First-principles data

RuCu3 (space group Pmmm) | r²SCAN | resistivity ρ at 300 K: 13.4 μΩ·cm
AgCuSc2Se4 (space group I-42m) | HSE | calculated E_gap: 2.38 eV
Ni₅Al₃ (space group Cmmm) | DFT-LDA | density of electronic states g(E) within roughly 0.2 eV on either side of the Fermi level: 0.466 states/eV per atom
VWS₃Se (space group P3m1), at the lattice parameters of TaWS₃Se | DFT-LDA | calculated E_gap: 0.00 eV
SrCaPd₂Si₂ (space group P4mm) | HSE | lowest optical-branch frequency at the BZ center (negative for an imaginary mode): 71.35 cm⁻¹
Ba₂Al₂O₅ (space group C2/m) | r2SCAN+D3(BJ) | ΔH_f: -3.16 eV atom⁻¹
Si₃C (space group R3m), at 7.5 gigapascals | r²SCAN (remark: doubtful: the k-mesh, or the interpolation on it, may be too coarse) | density of electronic states g(E) within roughly 0.2 eV on either side of the Fermi level: 0.194 states/eV per atom | average Fermi velocity: 8.482 10⁵ m/s | direction-averaged Drude plasma frequency: 5.388 eV | ab-plane unscreened plasma frequency: 5.628 eV | c-axis Drude plasma frequency: 4.875 eV | directionally averaged resistivity–mean free path product: 15.34 10⁻¹⁶ Ω m²
Tl₂Pb₂S₃ (space group C2/m), (001) plane strained biaxially by +1% | rVV10 | V/N: 29.6 Å3/atom
IrAg₃ (space group Cmmm) | HSE | calculated E_gap: 0.00 eV
Y3In2Al (space group P4/mmm) | HSE | calculated E_gap: 0.00 eV
manganese metasilicate (MnSiO₃) (space group R3̄), (0001) plane strained biaxially by +1.6%, remaining dimensions unchanged | GGA-PBEsol | calculated E_g (direct): 2.293 eV
Ag2La3In (space group P4/mmm) | HSE (remark: doubtful: the average over energy may be far from the value at the Fermi level itself, and can even change the other way) | density of electronic states g(E) within roughly 0.2 eV on either side of the Fermi level: 0.877 states/eV per atom
Y₂CoPtB (space group P4/mmm), (110) plane strained biaxially by +3% | MS-PBEl | density of electronic states g(E) within roughly 0.2 eV on either side of the Fermi level: 0.707 states/eV per atom | total energy per atom referenced to zero strain: 19.73 meV/atom | average of the two in-plane principal stresses (tension taken as positive): 5.504 GPa
CsRb₅C₂O₆F₂ (space group Pm) | DFT-LDA (remark: doubtful: it includes the strain energy of another functional's geometry) | ΔH_f: -2.21 eV atom⁻¹
Y₄AgAl₃ (space group Pmmm) | PET-OMAD-S (machine-learned potential) | B_0: 62 GPa
ordered In₀.₅Ga₁.₅O₃ (space group Cm) | SevenNet-0 (machine-learned potential) | highest Γ-point phonon frequency of the simulation cell: 679.5 cm⁻¹
GaAl₃PBi₃ (space group Cm) | DFT-LDA | V/N: 28.2 Å3/atom
InGaS2 (space group C2) | PBE0 | calculated E_gap: 1.92 eV
Y₃FeZn₂ (space group P4/mmm) | HSE (remark: doubtful: the cell isn't fully relaxed) | net magnetization: 0.27 μ_B/atom
β-cobalt pyroarsenate | GGA-PBEsol (remark: doubtful: it relaxed to a cell whose proportions differ from the given one's by over 8%; without LO-TO splitting) | highest Γ-point phonon frequency: 911 cm⁻¹
Ge₅SSeTe₃ (space group Cm), (001) plane strained biaxially by +2%, remaining dimensions unchanged | HSE | avg. NN distance r_NN: 2.654 Å | distance from tellurium to the closest atom in its first coordination shell: 2.797 Å | maximum first-shell bond length around tellurium: 3.380 Å
ordered Sr₀.₂₅Ca₀.₇₅Hg₂ (space group Cm) | HSE (remark: doubtful) | V/N: 26.6 Å3/atom
L21 NbRu₂Al | HISS | lowest optical-branch frequency at the BZ center (negative for an imaginary mode): 223.8 cm⁻¹
Ir₃Rh (space group P4/mmm) | r²SCAN | length of lattice vector a: 2.711 Å | unit cell dimension c: 7.663 Å | volumetric mass density: 20.03 g/cm3 | avg. NN distance r_NN: 2.707 Å